| Crystal | Case | Functional | Remark | Dissociation energy at 0 K [eV] |
|---|---|---|---|---|
| the gas-phase dissociation SbCl2(NEt2)⁺ → SbCl2 + NEt2⁺ (rearranged) | - | ωB97M-V//ωB97X-D3(BJ) | not checked against measurements; the ion is at best metastable | -0.50 |
| gas-phase dissociation Mg(OH)(hfac)⁺ → Mg(hfac)⁺ + OH | hfac: hexafluoroacetylacetonato | ωB97M-V//ωB97X-D3(BJ) | not checked against measurements | 1.70 |
| gas-phase dissociation Ti(MeCp)H3⁺ (rearranged) → Ti(MeCp)H2 + H⁺ | - | ωB97M-V//ωB97X-D3(BJ) | not checked against measurements; unsure, as CCSD(T) disagrees | 8.18 |
| gas-phase dissociation Cu(thd)2⁺ → Cu(thd)⁺ + thd | thd: 2,2,6,6-tetramethyl-3,5-heptanedionato | ωB97M-V//ωB97X-D3(BJ) | not checked against measurements; a ground state's spin is unsure | 3.18 |
| the gas-phase dissociation Mg(EtCp)(NH2)⁻ → Mg(NH2) + EtCp⁻ | - | ωB97M-V//ωB97X-D3(BJ) | not checked against measurements; the ion is at best metastable | 1.76 |
| the gas-phase dissociation Ru(PF3)5⁺ → Ru(PF3)4⁺ + PF3 | - | ωB97M-V//ωB97X-D3(BJ) | not checked against measurements | 1.46 |
| gas-phase dissociation As(OH)(OiPr)2⁺ → As(OH)(OiPr) + OiPr⁺ (rearranged) | - | ωB97M-V//ωB97X-D3(BJ) | not checked against measurements | 0.10 |
| gas-phase dissociation NbCl5(NHMe2)⁻ → NbCl4(NHMe2)⁻ + Cl | - | ωB97M-V//ωB97X-D3(BJ) | not checked against measurements; far from the other functionals | 3.53 |
| gas-phase dissociation Y(iPr)Cl2⁺ → Y(iPr)Cl⁺ + Cl | - | ωB97M-V//ωB97X-D3(BJ) | not checked against measurements | 3.37 |
| the gas-phase dissociation Ni(vtms)(CO)3⁺ → Ni(vtms)(CO)2 + CO⁺ | vtms: vinyltrimethylsilane | ωB97M-V//ωB97X-D3(BJ) | not checked against measurements; the double hybrid and the other functionals disagree | 7.78 |
| gas-phase dissociation SiI(NMe2)2⁺ → SiI(NMe2) + NMe2⁺ (rearranged) | - | ωB97M-V//ωB97X-D3(BJ) | not checked against measurements | 1.98 |
| gas-phase dissociation P(SMe)3⁺ → P(SMe)2 + SMe⁺ (rearranged) | - | ωB97M-V//ωB97X-D3(BJ) | not checked against measurements | 2.68 |